Q: What does PBE with harmonic transition-state theory and trapping give for H in Mo with 1000 ppm Sc at 150 °C?
A: The base-10 logarithm of the apparent diffusion coefficient D_app in m² s⁻¹ is -9.419.